harmonic transition-state theory on optB88-vdW//rev-vdW-DF2 run on reaction Rh(hfac)(CO)2* → Rh(hfac)(CO)* + CO* on Rh(111) precovered with 5.7 NH per nm², 1.57 nm² cell, hfac: hexafluoroacetylacetonate (remark: the same calculation in rev-vdW-DF2 missed its lab check on clean surfaces' barriers; may be too fast, as any rise to the separated fragments isn't counted) finished: log10 of the rate constant of the forward reaction in s⁻¹ at 200 °C = 9.3, log10 of the rate constant of the forward reaction in s⁻¹ at 300 °C = 10.0, log10 of the rate constant of the forward reaction in s⁻¹ at 400 °C = 10.5, log10 of the reactive sticking probability at 300 °C, assuming no blocking by the layer = 0.0
harmonic transition-state theory on r²SCAN+rVV10//rev-vdW-DF2 run on conversion of Hf(N(CH3)2)3(NH3)* to Hf(N(CH3)2)3* + NH3* on the Hf/N-terminated (100) facet of HfN (remark: the same calculation in rev-vdW-DF2 missed its lab check on barriers; the barrier may be too low, as DFT didn't follow the whole path) finished: log10 of the rate constant of the forward reaction in s⁻¹ at 200 °C = 2.4, log10 of the rate constant of the forward reaction in s⁻¹ at 300 °C = 4.2, log10 of the rate constant of the forward reaction in s⁻¹ at 400 °C = 5.5, lg(k_rev/s⁻¹) at 300 °C, site-normalised, unit coverages = -2.5
harmonic transition-state theory on optB88-vdW//rev-vdW-DF2 run on CHCHCHCHCH* + O* → CHCHCCHCH* + OH* on Ir(100) (remark: the same calculation in rev-vdW-DF2 missed its lab check on barriers; a lower path, on which other bonds change too, may exist) finished: base-10 logarithm of the per-site forward rate constant in s⁻¹ at 200 °C and unit coverages = -2.2, base-10 logarithm of the per-site forward rate constant in s⁻¹ at 300 °C and unit coverages = 0.4, base-10 logarithm of the per-site forward rate constant in s⁻¹ at 400 °C and unit coverages = 2.3, lg(k_rev/s⁻¹) at 300 °C, site-normalised, unit coverages = -6.9
harmonic transition-state theory on RPBE//rev-vdW-DF2 run on reaction MoHCp(CO)3* → MoH(CO)3* + (Cp)* on Mo(110) precovered with 1.7 (Cp) per nm², supercell area of 1.75 nm² (remark: an adsorbed state may be short-lived; it may split as it lands; only an estimate, as no saddle converged; may be too fast, as any rise to the separated fragments isn't counted) finished: log10 of the rate constant of the forward reaction in s⁻¹ at 200 °C = -23.5, log10 of the rate constant of the forward reaction in s⁻¹ at 300 °C = -17.3, log10 of the rate constant of the forward reaction in s⁻¹ at 400 °C = -12.9
harmonic transition-state theory on RPBE//rev-vdW-DF2 run on reaction ZrCp2Cl2* + SiI3* → ZrCp2Cl* + SiClI3* on Si-terminated ZrSi2(021) (axes c < a < b) (remark: close to its periodic image, so may depend on the cell's size; only an estimate, as no saddle converged) finished: base-10 logarithm of the per-site forward rate constant in s⁻¹ at 200 °C and unit coverages = 3.3, base-10 logarithm of the per-site forward rate constant in s⁻¹ at 300 °C and unit coverages = 5.2, base-10 logarithm of the per-site forward rate constant in s⁻¹ at 400 °C and unit coverages = 6.3, lg(k_rev/s⁻¹) at 300 °C, site-normalised, unit coverages = 13.1
harmonic transition-state theory on r²SCAN+rVV10//rev-vdW-DF2 run on dissociation of adsorbed Ni(CH2CHCH2)2 into adsorbed Ni(CH2CHCH2)(CH2CHCH) and an adsorbed H atom on Ni-terminated δ-Ni2Si(100) (axes b < a < c) (remark: the same calculation in rev-vdW-DF2 missed its lab check on barriers) finished: log10 of the rate constant of the forward reaction in s⁻¹ at 200 °C = 6.2, log10 of the rate constant of the forward reaction in s⁻¹ at 300 °C = 7.4, log10 of the rate constant of the forward reaction in s⁻¹ at 400 °C = 8.2
harmonic transition-state theory on optB88-vdW//rev-vdW-DF2 run on N2O* → NO* + N* on Ru(0001) precovered with 0.6 cymene nm⁻², 1.59 nm² cell, cymene: p-cymene (remark: the same calculation in rev-vdW-DF2 missed its lab check on clean surfaces' barriers) finished: log10 of the rate constant of the forward reaction in s⁻¹ at 200 °C = 12.1, log10 of the rate constant of the forward reaction in s⁻¹ at 300 °C = 12.2, log10 of the rate constant of the forward reaction in s⁻¹ at 400 °C = 12.3, lg(k_rev/s⁻¹) at 300 °C, site-normalised, unit coverages = -7.5
harmonic transition-state theory on RPBE//rev-vdW-DF2 run on Si3H8(ads) → SiH3SiH2(ads) + SiH3(ads) on the Si-terminated (111) surface of NiSi2 at a PF3 precoverage of 1.7 nm⁻², supercell area of 1.15 nm² (remark: only an estimate, as no saddle converged; the reactant is unbound in this method, so this means little) finished: log10 of the rate constant of the forward reaction in s⁻¹ at 200 °C = 1.0, log10 of the rate constant of the forward reaction in s⁻¹ at 300 °C = 2.9, log10 of the rate constant of the forward reaction in s⁻¹ at 400 °C = 4.2
harmonic transition-state theory on optB88-vdW//rev-vdW-DF2 run on Ti(CH3)Cl3* → Ti(CH2)Cl3* + H* on the Al-terminated Al3Ti(110) surface with 3.6 CH3CH(CH2)CH3/nm² preadsorbed, supercell area of 1.4 nm² (remark: the same calculation in rev-vdW-DF2 missed its lab check on clean surfaces' barriers; a lower path may have been missed; may be too fast, as any rise to the separated fragments isn't counted) finished: log10 of the rate constant of the forward reaction in s⁻¹ at 200 °C = -2.2, log10 of the rate constant of the forward reaction in s⁻¹ at 300 °C = 0.3, log10 of the rate constant of the forward reaction in s⁻¹ at 400 °C = 2.1, log10 of the reactive sticking probability at 300 °C, assuming no blocking by the layer = -9.6
harmonic transition-state theory on optB88-vdW//rev-vdW-DF2 run on surface reaction Al(C2H5)3Cl* → Al(C2H5)3* + Cl* over θ-CuAl2(101) (Al/Cu termination) (remark: the same calculation in rev-vdW-DF2 missed its lab check on barriers; only an estimate, as no saddle converged) finished: log10 of the rate constant of the forward reaction in s⁻¹ at 200 °C = 9.8, log10 of the rate constant of the forward reaction in s⁻¹ at 300 °C = 10.3, log10 of the rate constant of the forward reaction in s⁻¹ at 400 °C = 10.6, lg(k_rev/s⁻¹) at 300 °C, site-normalised, unit coverages = 8.2
harmonic transition-state theory on RPBE//rev-vdW-DF2 run on CH3CHCH2–H bond-breaking step CH3CH2CH2* → CH3CHCH2* + H* on Al-terminated D023-ZrAl3(110) finished: log10 of the rate constant of the forward reaction in s⁻¹ at 200 °C = 1.7, log10 of the rate constant of the forward reaction in s⁻¹ at 300 °C = 3.6, log10 of the rate constant of the forward reaction in s⁻¹ at 400 °C = 5.0, lg(k_rev/s⁻¹) at 300 °C, site-normalised, unit coverages = 5.0
harmonic transition-state theory on rev-vdW-DF2 run on reaction cyclo[C(CH3)(Si)CHCHCHCH]* → (MeCp)* + Si* on Sc/Si-terminated ScSi(010) (axes c < a < b) (remark: this method missed its lab check on barriers) finished: log10 of the rate constant of the forward reaction in s⁻¹ at 200 °C = 10.7, log10 of the rate constant of the forward reaction in s⁻¹ at 300 °C = 11.0, log10 of the rate constant of the forward reaction in s⁻¹ at 400 °C = 11.2, lg(k_rev/s⁻¹) at 300 °C, site-normalised, unit coverages = -2.9
harmonic transition-state theory on rev-vdW-DF2 run on cyclo[CH2CH2CHCHCH]* → CpH* + H* on Si-terminated Mo5Si3(110) (remark: this method missed its lab check on barriers) finished: log10 of the rate constant of the forward reaction in s⁻¹ at 200 °C = 8.3, log10 of the rate constant of the forward reaction in s⁻¹ at 300 °C = 9.0, log10 of the rate constant of the forward reaction in s⁻¹ at 400 °C = 9.6, lg(k_rev/s⁻¹) at 300 °C, site-normalised, unit coverages = 5.3
harmonic transition-state theory on r²SCAN+rVV10//rev-vdW-DF2 run on Co(CO)_ads → Co_ads + CO_ads on cobalt (0001) (remark: the same calculation in rev-vdW-DF2 missed its lab check on barriers; a ligand is bound by another atom than usual) finished: log10 of the rate constant of the forward reaction in s⁻¹ at 200 °C = 12.2, log10 of the rate constant of the forward reaction in s⁻¹ at 300 °C = 12.3, log10 of the rate constant of the forward reaction in s⁻¹ at 400 °C = 12.4
harmonic transition-state theory on optB88-vdW//rev-vdW-DF2 run on the reaction Ni(CH2CHCH2)(Cp)* + H* → Ni(Cp)* + CH3CHCH2* on Al-terminated Ni2Al3(10-11) (remark: the same calculation in rev-vdW-DF2 missed its lab check on barriers; only an estimate, as no saddle converged) finished: base-10 logarithm of the per-site forward rate constant in s⁻¹ at 200 °C and unit coverages = 0.4, base-10 logarithm of the per-site forward rate constant in s⁻¹ at 300 °C and unit coverages = 2.6, base-10 logarithm of the per-site forward rate constant in s⁻¹ at 400 °C and unit coverages = 4.1, lg(k_rev/s⁻¹) at 300 °C, site-normalised, unit coverages = -25.8
harmonic transition-state theory on r²SCAN+rVV10//rev-vdW-DF2 run on reaction Ti(N(CH3)2)3(Cp)* → Ti(CH3NCH2)(N(CH3)2)2(Cp)* + H* on Si-terminated C54-TiSi2(111) precovered with 8.8 Cl per nm², supercell area of 1.82 nm² (remark: the same calculation in rev-vdW-DF2 missed its lab check on clean surfaces' barriers; the surface itself rearranges; the layer rearranges into a lower form than its reference; an adsorbed state may be short-lived; counts from the reactant's rearranged layer; may include a further rebuilding of the surface; only an estimate, as no saddle converged; may be too fast, as any rise to the separated fragments isn't counted) finished: log10 of the rate constant of the forward reaction in s⁻¹ at 200 °C = 9.7, log10 of the rate constant of the forward reaction in s⁻¹ at 300 °C = 10.0, log10 of the rate constant of the forward reaction in s⁻¹ at 400 °C = 10.3